Computed values

Calculations on Rb5K3Th2Se8 [P1] with r2SCAN+SOC (remark: doubtful: it includes the strain energy of another functional's geometry) yield a K4ThSe4–Rb4ThSe4 mixing energy (C2/m endmembers as reference) of 2.327 meV/atom.